isolated Ne⁰–Y⁰ atom pair, spin-polarized (unrestricted), lowest state found | scalar-relativistic CCSD(T) (remark: less sure, as one determinant describes the pair poorly; unlike r2SCAN's) | net number of unpaired spins (0.9 Å apart) 1
isolated atom of tin, spin-unrestricted, lowest state obtained | scalar-relativistic r2SCAN | net number of unpaired spins 2 | highest occupied orbital energy -4.41 eV
an isolated pair of neutral Br and I atoms, lowest electronic state found, spin-unrestricted | scalar-relativistic MP2 (remark: unlike r2SCAN's) | net number of unpaired spins (0.35 Å apart) 0.00
isolated Mo⁰–Sb⁰ atom pair, spin-polarized (unrestricted), lowest state found | scalar-relativistic Hartree-Fock (remark: unlike r2SCAN's) | net number of unpaired spins (0.4 Å apart) 3 | net number of unpaired spins (0.45 Å apart) 3 | net number of unpaired spins (1.4 Å apart) 5 | net number of unpaired spins (1.5 Å apart) 5 | net number of unpaired spins (1.6 Å apart) 5
isolated S⁰–Re⁰ atom pair, spin-polarized (unrestricted), lowest state found | scalar-relativistic Hartree-Fock (remark: unlike r2SCAN's) | net number of unpaired spins (0.25 Å apart) 3 | net number of unpaired spins (0.4 Å apart) 3 | net number of unpaired spins (0.45 Å apart) 3 | net number of unpaired spins (0.5 Å apart) 3 | net number of unpaired spins (0.9 Å apart) 3 | net number of unpaired spins (1.5 Å apart) 3
isolated Ag⁰–Au⁰ atom pair, spin-polarized (unrestricted), lowest state found | scalar-relativistic r2SCAN | net number of unpaired spins (0.9 Å apart) 0.00 | net number of unpaired spins (1.1 Å apart) 4 | net number of unpaired spins (1.3 Å apart) 0.00 | net number of unpaired spins (1.4 Å apart) 0.00 | net number of unpaired spins (1.5 Å apart) 0.00 | net number of unpaired spins (1.6 Å apart) 0.00
free pair of neutral molybdenum atoms, spin-polarized (unrestricted), lowest state found | scalar-relativistic r2SCAN (remark: spin-contaminated, so the true ground state's may differ) | net number of unpaired spins (0.4 Å apart) 0.00 | net number of unpaired spins (0.8 Å apart) 0.00 | net number of unpaired spins (1.1 Å apart) 0.00 | net number of unpaired spins (1.2 Å apart) 0.00 | net number of unpaired spins (1.3 Å apart) 0.00 | net number of unpaired spins (1.4 Å apart) 0.00
an isolated pair of neutral Nb and Hg atoms, lowest electronic state found, spin-unrestricted | scalar-relativistic Hartree-Fock (remark: unlike r2SCAN's) | net number of unpaired spins (0.4 Å apart) 5 | net number of unpaired spins (0.7 Å apart) 5 | net number of unpaired spins (0.8 Å apart) 5
isolated Ti⁰–Zr⁰ atom pair, spin-polarized (unrestricted), lowest state found | scalar-relativistic ωB97M-V (remark: unlike r2SCAN's) | net number of unpaired spins (0.3 Å apart) 0.00 | net number of unpaired spins (1.2 Å apart) 2 | net number of unpaired spins (1.3 Å apart) 2 | net number of unpaired spins (1.4 Å apart) 2 | net number of unpaired spins (1.5 Å apart) 2 | net number of unpaired spins (1.6 Å apart) 2
isolated Y⁰–Sb⁰ atom pair, spin-polarized (unrestricted), lowest state found | scalar-relativistic CCSD(T) (remark: unlike r2SCAN's) | net number of unpaired spins (0.45 Å apart) 2 | net number of unpaired spins (1.5 Å apart) 0.00
free pair of neutral silver atoms, spin-polarized (unrestricted), lowest state found | scalar-relativistic r2SCAN | net number of unpaired spins (2.4 Å apart) 0.00
isolated Cr⁰–Mo⁰ atom pair, spin-polarized (unrestricted), lowest state found | scalar-relativistic r2SCAN (remark: spin-contaminated, so the true ground state's may differ) | net number of unpaired spins (0.5 Å apart) 0.00 | net number of unpaired spins (1.2 Å apart) 0.00 | net number of unpaired spins (1.3 Å apart) 0.00 | net number of unpaired spins (1.4 Å apart) 0.00 | net number of unpaired spins (1.5 Å apart) 0.00 | net number of unpaired spins (1.6 Å apart) 0.00
an isolated pair of neutral Na and Kr atoms, lowest electronic state found, spin-unrestricted | scalar-relativistic ωB97M-V (remark: unlike r2SCAN's) | net number of unpaired spins (0.3 Å apart) 1
isolated Co⁰–Se⁰ atom pair, spin-polarized (unrestricted), lowest state found | scalar-relativistic Hartree-Fock (remark: unlike r2SCAN's) | net number of unpaired spins (0.4 Å apart) 1 | net number of unpaired spins (1 Å apart) 1 | net number of unpaired spins (1.3 Å apart) 3
isolated Y⁰–Nb⁰ atom pair, spin-polarized (unrestricted), lowest state found | scalar-relativistic CCSD(T) (remark: less sure, as one determinant describes the pair poorly; unlike r2SCAN's) | net number of unpaired spins (1.8 Å apart) 2
isolated Zn⁰–Sr⁰ atom pair, spin-polarized (unrestricted), lowest state found | scalar-relativistic PBE0 (remark: unlike r2SCAN's) | net number of unpaired spins (0.25 Å apart) 0.00 | net number of unpaired spins (2.6 Å apart) 0.00